First-principles data

1. monoclinic K$_3$NaZn$_2$Sn$_2$ (Pm), substitutional Ca on the K site (site 3 of 3), 1 in 12: DFT (r2SCAN) unit-cell parameter a 6.563 Å, lattice parameter b 5.965 Å, lattice constant c 6.836 Å, average bond length at the dopant site (14 nearest neighbors) 3.764 Å, change in cell volume per atom -2.341 %
2. monoclinic Ba$_2$BiTaO$_6$ (C2/m), substitutional Ru on the Bi site, 1 in 4: hybrid DFT (HSE06) unit-cell parameter a 10.41 Å, lattice parameter b 5.971 Å, lattice constant c 6.026 Å, average bond length at the dopant site (6 nearest neighbors) 2.140 Å, change in cell volume per atom -3.072 %
3. monoclinic NbCo$_5$ (C2/c), substitutional Ni on the Co site (next to 10 Co and 2 Nb), 1 in 30: DFT (PBEsol) unit-cell parameter a 7.596 Å, lattice parameter b 4.382 Å, lattice constant c 8.564 Å, average bond length at the dopant site (12 nearest neighbors) 2.532 Å, change in cell volume per atom 0.030 %
4. orthorhombic MoPt$_2$Si$_3$ (Pmc2$_1$), substitutional Mn on the Pt site (5-fold site), 12.5% Mn: DFT (r2SCAN) unit-cell parameter a 3.468 Å, lattice parameter b 9.196 Å, lattice constant c 5.508 Å, average bond length at the dopant site (5 nearest neighbors) 2.462 Å, change in cell volume per atom -0.525 %